Computed values

- RuSbO4 [P21/c]: r2SCAN avg. Bader vol. (Ru) 11.9 Å^3, avg. Bader vol. (Sb) 9.3 Å^3, avg. Bader vol. (O) 11.6 Å^3
- K3LiPb2O6 [C2/m]: r2SCAN avg. Bader vol. (K) 17.4 Å^3, avg. Bader vol. (Li) 3.6 Å^3, avg. Bader vol. (Pb) 14.4 Å^3, avg. Bader vol. (O) 15.4 Å^3
- NiCu5Al2 [Pbam]: r2SCAN avg. Bader vol. (Ni) 14.5 Å^3, avg. Bader vol. (Cu) 13.4 Å^3, avg. Bader vol. (Al) 6.8 Å^3
- Bi2MoO6 [Pbca]: r2SCAN avg. Bader vol. (Bi) 17.9 Å^3, avg. Bader vol. (Mo) 8.5 Å^3, avg. Bader vol. (O) 12.6 Å^3
- BaYInBr6 [P-31c]: r2SCAN+rVV10 avg. Bader vol. (Ba) 29.0 Å^3, avg. Bader vol. (Y) 14.8 Å^3, avg. Bader vol. (In) 32.5 Å^3, avg. Bader vol. (Br) 43.2 Å^3
- Ba6AsS2I3 [C2/m]: r2SCAN+rVV10 avg. Bader vol. (Ba) 30.0 Å^3, avg. Bader vol. (As) 46.0 Å^3, avg. Bader vol. (S) 37.5 Å^3, avg. Bader vol. (I) 51.3 Å^3
- CaNi2Cu3 [P6/mmm]: r2SCAN avg. Bader vol. (Ca) 12.7 Å^3, avg. Bader vol. (Ni) 14.0 Å^3, avg. Bader vol. (Cu) 14.5 Å^3
- Mg3TcH7 [P63/mmc]: r2SCAN avg. Bader vol. (Mg) 6.0 Å^3, avg. Bader vol. (Tc) 18.7 Å^3, avg. Bader vol. (H) 9.7 Å^3
- La2Pd4GeAs3 [P-4m2]: r2SCAN avg. Bader vol. (La) 21.7 Å^3, avg. Bader vol. (Pd) 19.0 Å^3, avg. Bader vol. (Ge) 17.4 Å^3, avg. Bader vol. (As) 19.7 Å^3
- V15Au [Pmmm]: r2SCAN avg. Bader vol. (V) 13.1 Å^3, avg. Bader vol. (Au) 22.1 Å^3
- NiGa2VO6 [C2/c]: r2SCAN+U avg. Bader vol. (Ni) 8.7 Å^3, avg. Bader vol. (Ga) 8.5 Å^3, avg. Bader vol. (V) 6.9 Å^3, avg. Bader vol. (O) 12.3 Å^3
- Rh2Cu5 [C2/c]: r2SCAN avg. Bader vol. (Rh) 15.2 Å^3, avg. Bader vol. (Cu) 11.1 Å^3